Within rev-vdW-DF2, an ordered monolayer of the phosphonic acid C18H39O3P (R-PO(OH)2 → RPO3* + H2, R = octadecyl) on bare Al(111) (3.63 molecules per nm², 1 per cell) is found to have a N_gauche in the tails of 0 per cell, an average number of molecule–surface bonds of 3 per molecule and a mean bonding distance between oxygen in the molecule and aluminum in the surface of 1.85 Å.
the reaction H2* → 2 H* on Si-terminated TaSi2(10-12) precovered with 9.2 Cl per nm² (1.53 nm² cell) was studied in optB88-vdW//rev-vdW-DF2 (remark: the same calculation in rev-vdW-DF2 missed its lab check on clean surfaces' barriers; the surface itself rearranges; the layer rearranges into a lower form than its reference; the layer has a lower arrangement that the search missed; counts from the reactant's rearranged layer; the top may be too high, as its layer is in a higher form than the reactant's; may include a further rebuilding of the surface; the layer is metastable; getting through the layer probably has a higher barrier), where its activation barrier relative to the adsorbed reactant equals 0.57 eV.
An O atom (bonded to 2 In and 1 Zn; 3.05 Å from the defect) at an O vacancy with one H 3.0 Å away (charge -1; as H on metal; the missing O was bonded to 1 Ga and 2 Zn; the metals nearest to the vacant site are Ga at 1.6 Å, Zn at 1.7 Å, Zn at 2.0 Å, Zn at 3.0 Å and Zn at 3.2 Å) in a-InGaZnO (In:Ga:Zn = 5:1:3) was studied in DFT-r2SCAN (remark: not checked against measurements; a learned potential made the glass; it may ionize in a larger cell; metals trap two of the electrons, and in HSE06 such forms are almost never as stable as charge +1; without the cell's charged background, about 0.2 eV higher per unit of positive charge; with the core hole its sign may differ), where its initial-state O 1s binding energy relative to the average for oxygen in the defect-free film equals -0.34 eV and its initial-state O 1s core-level shift (CLS) from the same atom's binding energy in the pristine structure equals -0.05 eV.
Within ωB97X-D3(BJ), gaseous Sn(SiCl3)Cl is found to have an electric dipole magnitude of 3.10 D.
A hafnium-site vacancy adjacent to an interstitial hydrogen atom in monoclinic HfO2 (net spin 0 μB at charge +1 and 1 μB at charge 0, in a metastable form at charge +1) was studied in DFT-HSE06 (remark: may be a broken-symmetry spin state; the host also self-traps holes; such energies were too low in their lab check), where its vertical photoionization energy for hole emission from charge state +1 equals 1.34 eV.
Within PBEsol on HSE06 geometries, an aluminum-on-zinc substitution adjacent to a copper-on-zinc substitution in wurtzite OZn (P6_3mc) (charge +1, spin 1/2, about Cs symmetry, nucleus: O with 4 Zn at 1.97 to 1.98 Å, 4.98 Å from the atom with the most spin) is found to have an a_iso(¹⁷O) of -1.80 MHz, an electron–nuclear dipolar coupling constant T for ¹⁷O (A∥ = A_iso + 2T) of -1.63 MHz, an eQV_zz/h at the ¹⁷O nucleus of -0.43 MHz and a spin-up minus spin-down electron count in the atom's Voronoi cell of 0.009 electrons.
Within HSE06-D3//r2SCAN+rVV10, iPrOH adsorbed on bare GaAs(110) (coverage 0.74 per nm², intact) (remark: the same calculation in r2SCAN+rVV10 missed its lab check) is found to have an E_ads (negative for stable adsorption) of -1.15 eV.
The nearest metal to an H on metal at interstitial H (charge -1) in a-InGaZnO (In:Ga:Zn = 2:1:2) was studied in HSE06 ΔSCF on r2SCAN geometries (remark: not checked against measurements; a learned potential made the glass; some sites include a lasting rearrangement of the glass; most sites probably have a lower form), where its 1-standard-deviation spread of the Ga 2p XPS chemical shift over the 5 sites at which that atom is gallium equals 0.18 eV and its 1-standard-deviation spread of the Zn 2p XPS chemical shift over the 16 sites at which that atom is zinc equals 0.33 eV.
An O atom (bonded to 2 In and 1 Ga; 2.80 Å from the defect) at an O vacancy (charge 0; the missing O was bonded to 3 In; nearest metals In at 1.7 Å, In at 2.0 Å, In at 2.3 Å, Ga at 3.0 Å and Ga at 3.5 Å) in a-InGaZnO (In:Ga:Zn = 3:2:1) was studied in HSE06 on r2SCAN geometries (remark: such values missed their lab check; a learned potential made the glass), where its nuclear quadrupole coupling constant C_Q of ¹⁷O equals 5.12 MHz.
One impact of a neutral 25 eV Ar atom on clean MgO(100) surface (incident along the normal, aimed at a point 0.1 Å from the middle of the widest gap between the top atoms, on a line that passes 1.40 Å from O at the top and 1.45 Å from Mg at the top, slab at 0 K, depths below the host's highest atom, negative above it) was studied in r2SCAN molecular dynamics (remark: the total energy wasn't well conserved; one trajectory, not a mean), where its projectile kinetic energy E_k at time 1.2 fs equals 25.05 eV, its projectile kinetic energy E_k at time 7.1 fs equals 25.06 eV, its projectile kinetic energy E_k at time 13 fs equals 24.80 eV, its projectile kinetic energy E_k at time 19 fs equals 23.05 eV, its projectile kinetic energy E_k at time 25.5 fs equals 15.74 eV and its projectile kinetic energy E_k at time 28.6 fs equals 10.55 eV.
The reaction N2H4 → NH2* + NH2* (dissociative adsorption) on Cu(100) surface, no adsorbates or surface termination groups (1.01 nm² cell) was studied in RPBE//r2SCAN+rVV10 (remark: not checked against measurements), where its energy of adsorption before reaction, with negative values for bound states equals -0.20 eV and its energy of reaction, from isolated reactants to product equals -1.48 eV.
N2H4 adsorbed on the Ru(10-15) surface at an ethylbenzene precoverage of 1.8 nm⁻² (1.69 nm² cell, PhEt: ethylbenzene) was studied in rev-vdW-DF2, where its minimum bond length from adsorbed-species nitrogen to surface ruthenium equals 2.20 Å, its d_N–H of the adsorbed species equals 1.03 Å and its N–N bond distance in the adsorbate equals 1.46 Å.
C on Si's site in β-Si3N4 (P63/m) (net spin 1 μB at charge +1 and 0 μB at charge 0) was studied in DFT-HSE06 (remark: such energies were too low in their lab check), where its classical (Franck-Condon) emission energy for radiative electron capture at charge +1 equals 3.65 eV and its vertical photoionization energy for hole emission from charge state +1 equals 2.11 eV.
Within rev-vdW-DF2, the band of the antisymmetric deformation of CH3 bonded to Si (6 modes per cell) at the reacting site before the step SiMe3* → SiMe2* + Me* (earlier: SiMe3(NMe2) dissociates at its bond to NMe2) on bare (111)-oriented Ir (1.0 nm² cell) (remark: not checked against measurements) is found to have an IR intensity per cell with the field normal to the surface of 1.4 km/mol.
Sb-doped MgZnO2 (Pmc2₁) with 3.12% of the Mg sites replaced by Sb (6.6×10²⁰ cm⁻³) (ordered alloy, periodic array of neutral dopants, at the undoped r2SCAN lattice, no spin-orbit coupling) was studied in LAK on r2SCAN geometries (remark: not checked against measurements), where its relative band velocity at E_F (doped/undoped, with the dopant-array band-folding correction) equals 0.85, its Bloch spectral weight of the unfolded band at the Fermi level E_F equals 82 %, its Sb-derived fraction of the band at the Fermi level E_F equals 6.7 % and its host band weight on the substitution site before doping (at the Fermi surface) equals 0.3 %.
Within r2SCAN on HSE06 geometries, Sn on Si's site next to Zr on Si's site in α-quartz SiO2 (P3221) (charge +1, spin 1/2, about C1 symmetry, nucleus: O with 1 Si at 1.61 Å and 1 Zr at 1.89 Å, 2.55 Å from the atom with the most spin) (remark: in a test radical the isotropic part was over 25% off the all-electron value) is found to have an a_iso(¹⁷O) of -7.62 MHz and an electron–nuclear dipolar coupling constant T for ¹⁷O (A∥ = A_iso + 2T) of -7.83 MHz.
an anatase TiO2/SnO2 (001) superlattice (5 and 1 cation planes in turn, stress-free, space group I-4m2, the ideal anatase cell's axes a ≤ b) was studied in DFT-PBEsol (remark: not checked against measurements), where its lattice parameter a equals 3.794 Å, its cell parameter along the b axis equals 3.794 Å, its lattice constant c equals 9.793 Å and its volume per formula unit equals 35.24 Å³.
The reaction GeCl4(g) → GeCl3* + Cl* (dissociative adsorption; GeCl3 goes to the Ge rest atom and Cl to the Ge adatom) at an adatom and the nearest rest atom (bare Ge and bare Ge) on clean Ge(111) 2×2 surface with Ge adatoms (1.66 nm² cell) was studied in HSE06-D3(BJ)//r2SCAN+rVV10 (remark: not checked against measurements), where its energy of adsorption before reaction, with negative values for bound states equals -0.73 eV and its energy of reaction, from isolated reactants to product equals -2.29 eV.
Within HSE06 ΔSCF on r2SCAN+rVV10 geometries, an F atom (bonded to Cl, and to Ti of the surface; one of 2 alike) of intact adsorbed ClF3 on bare anatase TiO2(101) (coverage 0.86 per nm²) (remark: its lab check passed, but had no case like this; at best metastable, as a reacted form is lower; less sure, as electrons probably drifted into a level that the hole pulls down) is found to have a BE(F 1s) relative to E_vac of the surface prior to adsorption (single-line experimental calibration) of 690.55 eV.
CO adsorbed on bare WC(0001), ending in W (coverage 1.14 per nm², intact) was studied in rev-vdW-DF2, where its min. d(C–W), adsorbate C to surface W equals 1.98 Å.
the aqueous cleavage of the Hf-O bond of Hf(OH)3-OY(OH)2(H2O) (a cluster model of doped or mixed HfO2) by H3PO4 (3 further explicit waters, etchant at 1 mol/L, a path on which the metal first binds the new group) was studied in ωB97M-V/C-PCM//B3LYP-D4 (remark: this method missed its lab check; in ωB97M-V/SMD it lies below a neighboring minimum, so is no barrier from that side; includes the metal's uptake of water; the metal may hold too few waters; forms with a further bridge, which can be much lower, were left out), where its ΔG of TS2 vs. separated reactants (H transfer, 25 °C) equals -191.0 kJ/mol.
Within DFT-HSE06, a cadmium-on-silicon substitution in zinc-blende GeSi (an ordered alloy, charge 0, spin 1, about C3v symmetry, nucleus: Si with 4 Ge at 2.36 to 2.41 Å, 2.36 Å from the atom with the most spin, mean of 3 alike) (remark: the ground state is unsure; probably depends on the cell's size; the isotropic part lacks core polarization) is found to have a Si-29 contact hyperfine constant of 3.96 MHz and a silicon-29 dipolar hyperfine coupling constant (A∥ − A_iso)/2 of -0.70 MHz.
Within r2SCAN+rVV10, the band of the torsion of OH bonded to Si (mixed with the motion of the slab's own bonds; 5 modes per cell) at the reacting site before the step O-H* + HfCl4 → O-HfCl3* + HCl on Si(111) with a full monolayer of OH groups in on-top sites (1.2 nm² cell) (remark: an idealized termination; less sure, as it couples to atoms that were held) is found to have a lower end of the band's harmonic frequency range of 313 1/cm and a harmonic wavenumber of the highest mode in the band of 336 1/cm.
Si on C's site next to interstitial H in 4H-SiC (P63mc) (in its lowest form at each charge) was studied in DFT-r2SCAN (remark: not checked against measurements), where its minimum principal component of the elastic dipole tensor, charge state +1, Fermi level at the valence band maximum (positive for expansion) equals 19.6 eV, its middle of the three eigenvalues of the elastic dipole P, charge state q = +1, Fermi level pinned at the VBM, P > 0 for expansion equals 23.8 eV and its largest principal value of the elastic dipole tensor in charge state +1 with the Fermi level at the VBM (positive for lattice expansion) equals 24.9 eV.
Within DFT-r2SCAN, Ga on In's site next to Ga on In's site in bixbyite In2O3 (Ia-3) (in its lowest form at each charge) (remark: the pair may not be bound; not checked against measurements) is found to have a lowest eigenvalue of the elastic dipole tensor in charge state 0 (positive for lattice expansion) of -19.0 eV, an intermediate eigenvalue of the elastic dipole tensor in charge state 0 (positive for lattice expansion) of -18.3 eV and a largest principal value of the elastic dipole tensor in charge state 0 (positive for lattice expansion) of -15.0 eV.
A boron-on-aluminum substitution adjacent to the nitrogen self-interstitial in wurtzite AlN (charge +2, spin 1/2, about Cs symmetry, nucleus: N with 1 N at 1.41 Å and 3 Al at 1.94 to 2.21 Å, 1.41 Å from the atom with the most spin) was studied in DD-PBE0 on HSE06 geometries, where its isotropic hyperfine parameter A_iso of ¹⁴N equals 1.87 MHz, its axial part b of the ¹⁴N hyperfine interaction (A∥ = a_iso + 2b) equals 7.46 MHz, its C_Q(¹⁴N) equals 5.54 MHz and its spin-up minus spin-down electron count in the atom's Voronoi cell equals 0.119 electrons.
an additional B atom in a-TiN (mean over cells, no tunneling) was studied in PBEsol + harmonic transition-state theory on rescaled r2SCAN geometries and vibrations (remark: not checked against measurements; the glass itself settled at a site, which makes this unsure; a most stable site has a host atom moved to another place, and a lower one may have been missed; an unconverged hop may be higher; for H in metallic glasses such barriers are mostly above the measured ones; a learned potential made the glass; may be off by several orders of magnitude), where its lg(D/(m²·s⁻¹)) at 25 °C equals -48.3, its lg(D/(m²·s⁻¹)) at 100 °C equals -40.0 and its lg(D/(m²·s⁻¹)) at 400 °C equals -25.2.
Within rev-vdW-DF2//r2SCAN+rVV10, initially bare Pd(111), after adsorbing 15.3 O per nm² (0.79 nm² cell) (remark: a rebuilt layer, which a real surface needn't reach; its electronic state is in doubt; r2SCAN+rVV10 missed its lab check on level shifts; r2SCAN+rVV10's magnetism here may be an artefact) is found to have a work function of 6.56 eV and a change in work function from the unmodified surface of 1.06 eV.
A Zn atom (bonded to 4 O; 3.82 Å from the defect) at an O vacancy holding one H (charge -1; as H on metal; the missing O was bonded to 3 Ga; nearest metals Ga at 1.6 Å, Ga at 1.7 Å, Ga at 2.2 Å, Zn at 3.3 Å and Ga at 3.5 Å) in amorphous Ga-Zn oxide (Ga:Zn = 2:1) was studied in HSE06 on r2SCAN geometries (remark: such values missed their lab check; a learned potential made the glass; metals trap two of the electrons), where its ⁶⁷Zn NQCC (C_Q) equals -9.3 MHz.
Within rev-vdW-DF2, the reaction RuF5* + Al* → RuF4* + AlF* on Al-terminated RuAl(100) precovered with 14.9 Al per nm² (1.07 nm² cell) (remark: this method missed its lab check on clean surfaces' barriers; the surface itself rearranges; the layer is metastable; the clean surface's value is doubtful; the barrier may be too low, as DFT didn't follow the whole path; further bonds break past the saddle) is found to have a transition-state energy relative to that on the clean surface, both referenced to the gas phase of 0.75 eV.
The reaction O-H* + WF6 → O-WF5* + HF (first ligand exchange) on hydroxylated Al2O3(0001) of the α phase, with 5.1 terminal and 5.1 bridging OH groups per nm² (1.37 nm² cell) was studied in RPBE//r2SCAN+rVV10 (remark: not checked against measurements), where its energy change on reactant adsorption (adsorbed minus separated) equals 0.23 eV, its net energy change from isolated reactants to isolated products equals 0.14 eV, its reaction energy ΔE from non-interacting reactants to adsorbed products, desorption not included equals -0.34 eV and its ΔE for desorption of the volatile product equals 0.48 eV.
ferroelectric orthorhombic (Pca2_1) Hf0.5Zr0.5O2(111) sandwiched between short-circuited Pt(111) electrodes (6 cation planes thick, ordered alloy, fcc Pt strained to fit the film, abrupt single-domain model, polarization counted from cubic fluorite, with Si in place of all the outermost cations at its top interface) was studied in RPBE on r2SCAN+rVV10 geometries (remark: not checked against measurements; an electrode reconstructed; rough, as the potential in the film isn't linear; such voltages were far off in lab checks, mostly with the wrong sign), where its built-in voltage (Φ_Bn,top − Φ_Bn,bottom)/q at D = 0 equals 0.56 V.